Within DFT-LDA, a neutral C monovacancy (V_{C}) (site 1 of 5) in TiSi3TaC5 in P3m1 (40-atom cell) is found to have a DOS within ~0.4 eV of EF of 0.209 states/eV per atom.
A neutral W-on-Mo antisite in WTiMo2S8 in Imm2 (24-atom cell) was studied in HSE06+D3(BJ), where its DOS within ~0.4 eV of EF equals 0.171 states/eV per atom.
In substituting for Ge in Sn2GeSi2 in P-1 (1 in 6) was studied in GGA-PBEsol, where its DOS within ~0.4 eV of EF equals 0.149 states/eV per atom.
Nb substituting for Mo in ZrMoZn4 in F-43m (1 in 4) was studied in GGA-PBEsol, where its DOS within ~0.4 eV of EF equals 0.727 states/eV per atom.
Within GGA-PBEsol, Fe3Ni in I4/mmm is found to have a DOS within ~0.4 eV of EF of 1.363 states/eV per atom, a near-EF spin polarization of -6.24 % and a largest local magnetic moment (spin contribution) of 2.452 μB.
Within r2SCAN+rVV10, Bi incorporated on the Si sublattice (Bi_{Si}) in Zr6MnSi2 in P-62m (25% Bi) is found to have a DOS within ~0.4 eV of EF of 1.003 states/eV per atom.
Zn incorporated on the Al sublattice (Zn_{Al}) in AuAl in Pnma (12.5% Zn) was studied in N12, where its DOS within ~0.4 eV of EF equals 0.238 states/eV per atom.
Within HISS, vanadium incorporated on the W sublattice in monoclinic tungsten diphosphide (1 in 12) is found to have a DOS within ~0.4 eV of EF of 0.249 states/eV per atom.
Within HLE17, Pt incorporated on the Ir sublattice (Pt_{Ir}) in L10 VIr in P4/mmm (1 in 16) is found to have a DOS within ~0.4 eV of EF of 1.136 states/eV per atom.
Within GGA-PBEsol, a neutral Nb antisite on the Ru site (Nb_{Ru}) in Nb6RuIn in Pm-3 (32-atom cell) is found to have a DOS within ~0.4 eV of EF of 0.755 states/eV per atom.
Within HSE12s, Nb2V5Mo5 in C2/m is found to have a DOS within ~0.4 eV of EF of 0.740 states/eV per atom.
Within r2SCAN+SOC, ScAsTe in P4/nmm is found to have a DOS within ~0.4 eV of EF of 0.301 states/eV per atom.
Within r²SCAN, PtCu2Zn3 in P-3m1 (remark: doubtful) is found to have a DOS within ~0.4 eV of EF of 0.271 states/eV per atom.
Ta incorporated on the Lu sublattice (Ta_{Lu}) in LuCo2Ge2 in I4/mmm (1 in 5) was studied in HSE, where its DOS within ~0.4 eV of EF equals 0.267 states/eV per atom.
A neutral Pt-on-Mo antisite (site 3 of 3) in Mo5RuPtAl in Pmm2 (32-atom cell) was studied in r²SCAN, where its DOS within ~0.4 eV of EF equals 0.690 states/eV per atom.
Ni incorporated on the Fe sublattice (Ni_{Fe}) in FeAl6 in Cmcm (1 in 4) was studied in GGA-PBEsol, where its DOS within ~0.4 eV of EF equals 0.391 states/eV per atom.
Within r²SCAN, Sb substituting for Co in MnCo2Ge in Fm-3m (1 in 16) is found to have a DOS within ~0.4 eV of EF of 0.357 states/eV per atom, a near-EF spin polarization of 35.20 %, a M_tot per cell of 42.67 μB and a largest local magnetic moment (spin contribution) of 3.408 μB.
Within HSE06+D3(BJ), P incorporated on the S sublattice (P_{S}) (site 2 of 4) in Hf4S4SeTe3 in P3m1 (1 in 12) is found to have a DOS within ~0.4 eV of EF of 0.139 states/eV per atom.
Ti3Nb13 in Amm2 was studied in r2SCAN+SOC, where its DOS within ~0.4 eV of EF equals 1.444 states/eV per atom.
CaLaAgSi3 in Fmmm was studied in N12, where its DOS within ~0.4 eV of EF equals 0.376 states/eV per atom.
Within HSE, Sc incorporated on the Hf sublattice (Sc_{Hf}) in Hf3Zr3CoSb2 in P-62m (16.7% Sc) is found to have a DOS within ~0.4 eV of EF of 0.581 states/eV per atom.
Within DFT-LDA, YGeBi in Cmcm (remark: doubtful) is found to have a DOS within ~0.4 eV of EF of 0.370 states/eV per atom.
A neutral P monovacancy (V_{P}) in Ba5SbP2 in Fmmm (32-atom cell) was studied in r²SCAN, where its DOS within ~0.4 eV of EF equals 0.637 states/eV per atom.
Within GGA-PBEsol, Co substituting for Fe (site 3 of 6) in MnFe6PtNi8 in I4mm (8.33% Co) is found to have a DOS within ~0.4 eV of EF of 0.986 states/eV per atom, a near-EF spin polarization of -17.76 %, a M_tot per cell of 46.19 μB and a largest local magnetic moment (spin contribution) of 2.923 μB.